Computed values

- amorphous InGaZnO4 (cooled at 270 K/ps), O atom (bonded to 3 In; 2.84 Å from the defect) at interstitial H (charge -1; as H on metal; nearest metals In at 1.8 Å, In at 1.9 Å, In at 2.6 Å, Zn at 3.2 Å and In at 3.6 Å): r2SCAN meta-GGA (remark: not checked against measurements; a learned potential made the glass; usually not the lowest form at this charge; without the cell's charged background, about 0.2 eV higher per unit of positive charge; with the core hole its sign may differ) initial-state oxygen 1s core-electron binding energy minus its mean value in the film without defects -0.56 eV, change in the atom's initial-state O 1s binding energy on introducing the defect -0.29 eV